Calculated properties

PbGeO$_{2}$ (space group P4/nmm, #129)
functional: vdW-DF-cx
electron effective mass m*: 0.33 m_0

LaCN$_{2}$Cl (space group P2$_{1}$/m, #11), +4.5% (001) biaxial strain, out-of-plane dimension fixed
functional: DFT-PBEsol
electron effective mass m*: 2.65 m_0

ordered Sn$_{0.5}$Si$_{0.5}$O$_{2}$ (space group Imm2, #44)
functional: DFT-PBE
electron effective mass m*: 0.76 m_0

ordered Mg$_{0.375}$Zn$_{0.625}$S (space group Pm, #6), -2% biaxial strain parallel to (100)
functional: DFT (LDA)
electron effective mass m*: 0.19 m_0

rock-salt LiCl (space group Fm-3m), +1.5% biaxial strain in the (110) plane
functional: DFT (r2SCAN)
electron effective mass m*: 0.47 m_0

anti-CdCl2-type Cs$_{2}$O, under an applied pressure of 6 GPa
functional: DFT (r2SCAN)
electron effective mass m*: 0.51 m_0

scandium bismuth aluminum oxide Sc$_{2}$BiAlO$_{6}$ (space group R3, #146)
functional: DFT (r2SCAN)
electron effective mass m*: 0.93 m_0

cesium thallium chloride CsTlCl$_{3}$ (space group Fm$\bar{3}$m, #225)
functional: vdW-DF2
electron effective mass m*: 0.29 m_0

rhodium oxide Rh$_{2}$O$_{3}$ (space group R$\bar{3}$c, #167), +1% biaxial strain parallel to (0001)
functional: DFT-PBE
electron effective mass m*: 2.32 m_0

barium lead zirconium oxide BaPbZr$_{2}$O$_{6}$ (space group Amm2, #38), under an applied pressure of 3 GPa
functional: SCAN
remark: doubtful
electron effective mass m*: 0.99 m_0

SnGeSe2, sheet, +2.4% biaxial strain in its plane
functional: rev-vdW-DF2
electron effective mass m*: 0.25 m_0

Cu2Al2S3Se (space group C2)
functional: PBE+D4
electron effective mass m*: 0.19 m_0